First-principles data

| Crystal | Symmetry | System | Theory | Result | measured |
|---|---|---|---|---|---|
| BeSiO2(OH)2 | P2_1 | - | r2SCAN+rVV10 | density 2.32 g/cm³; cohesive energy 5.34 eV/atom | - |
| LuTeF | P6_3/mmc | - | r2SCAN+rVV10 | density 7.78 g/cm³; energy above competing phases 107 meV/atom; cohesive energy 5.39 eV/atom | - |
| Y3Ni2BC4 | I4mm | no spin | DFT-r2SCAN | density 5.74 g/cm³; cohesive energy 6.25 eV/atom; states at Fermi level 0.217 per eV per atom | - |
| EuCuAs | I4_1md | - | DFT-r2SCAN | density 7.66 g/cm³; energy above competing phases 30 meV/atom; cohesive energy 3.93 eV/atom; states at Fermi level 0.63 per eV per atom | - |
| BaLa2S4 | C2/m | - | r2SCAN+rVV10 | density 4.39 g/cm³; cohesive energy 5.73 eV/atom | BaLa2S4 (Th3P4 type, I-43d): density = 5.09 g/cm³ (X-ray density) |
| Nb2Co3Ga | P6_3/mmc | spin-paired calculation | DFT-r2SCAN | density 9.21 g/cm³; cohesive energy 5.12 eV/atom; states at Fermi level 1.19 per eV per atom | - |
| Cu2MgO4 | I4_1/a | - | DFT (LDA) | density 5.55 g/cm³ | - |
| KCdSb | P4/nmm | - | DFT-PBE | density 4.58 g/cm³; cohesive energy 1.85 eV/atom; states at Fermi level 0.10 per eV per atom | - |
| Na2NiVCl6 | R3 | - | r2SCAN+U | density 2.87 g/cm³; energy above competing phases 59 meV/atom | - |
| Rb2WF6 | P-3m1 | - | r2SCAN+U | density 5.17 g/cm³; energy above competing phases -35 meV/atom | - |
| UMgPt2 | Fm-3m | spin-paired calculation | DFT-r2SCAN | density 14.43 g/cm³; cohesive energy 5.29 eV/atom; states at Fermi level 1.896 per eV per atom | - |
| M'-lutetium tantalate | - | - | DFT-PBEsol | density 9.90 g/cm³ | LuTaO4 (phase not stated): density = 9.75 g/cm³ |
| RbKFe2F6 | I422 | - | r2SCAN+U | density 4.07 g/cm³; energy above competing phases 1 meV/atom | - |
| Li3Ni2F9 | P1 | - | r2SCAN+U | density 3.72 g/cm³; energy above competing phases 57 meV/atom | - |
| magnesium metaborate (MgB2O4) | C2 | - | DFT-r2SCAN | density 2.71 g/cm³; cohesive energy 6.31 eV/atom | - |
| NaAg3I4 | P-43m | - | r2SCAN+rVV10 | density 4.86 g/cm³; energy above competing phases 56 meV/atom; cohesive energy 2.57 eV/atom | - |